First-principles data

- vacant oxygen site near the boundary between amorphous SiO2 and the (-201) face of β-phase Ga2O3, 2.9 Å into β-Ga2O3 from interface 1, site bonded to 4 Ga: r2SCAN meta-GGA (remark: one site in one model; a metastable level in HSE06; not converged with the cell's size; the same calculation in HSE06 missed its lab check) (+2/+1) charge-state transition level above the valence-band edge of β-Ga2O3 2.49 eV, (-1/-2) charge-state transition level above the valence-band edge of β-Ga2O3 2.39 eV
- V_O–2H complex near the a-Al2O3/β-Ga2O3(-201) interface, depth 3.3 Å in β-Ga2O3 (from interface 1): TASK (remark: one site in one model; one charge is only metastable; the passivant doesn't stay bonded at the defect; includes a wider rearrangement of the stack; its depth differs with its charge; the same calculation in HSE06 missed its lab check) (+3/+2) charge-state transition level above the valence-band edge of β-Ga2O3 -1.75 eV